crystal	symmetry	system	theory	result
UIrSn	P-62m	(10-10) surface, 18.9 Å film	LDA	N(E) within ~0.2 eV of EF 2.159 states/eV per atom; DOS spin polarization near EF 82.39 %; maximum atom-resolved spin moment 2.030 μB
InAgMg₂Ba	I4mm, tetragonal	-	PBEsol	N(E) within ~0.4 eV of EF 0.704 states/eV per atom